compound	space group	method	result
W₂Fe	#140	r²SCAN	maximum ρλ over the transport axes 15.8 ×10⁻¹⁶ Ω m²
La₄RuAu₃	#6	r²SCAN	maximum ρλ over the transport axes 27.2 ×10⁻¹⁶ Ω m²
BaIrPdGe₂	#119	r²SCAN	maximum ρλ over the transport axes 34.8 ×10⁻¹⁶ Ω m²
V6SnGe	Amm2	r²SCAN	maximum ρλ over the transport axes 24.1 ×10⁻¹⁶ Ω m²; degree of transport spin polarisation 30 %
CaPdIn₄	#51	r²SCAN	maximum ρλ over the transport axes 24.1 ×10⁻¹⁶ Ω m²
Sc₂NiAl	#25	r²SCAN	maximum ρλ over the transport axes 45.9 ×10⁻¹⁶ Ω m²
Pt₅As	#12	r²SCAN	maximum ρλ over the transport axes 16.8 ×10⁻¹⁶ Ω m²
La₄In	#87	r²SCAN	maximum ρλ over the transport axes 21.6 ×10⁻¹⁶ Ω m²